DFT results

With GGA-PBEsol, we obtain for the (110) face of L10 PdCd (4.2 Å film) a work function of 4.33 eV.
Calculations on the (110) face of intermetallic SrCa3Zn2 (space group P4mm, no. 99) (5.3 Å film) with HISS yield a work function of 2.72 eV.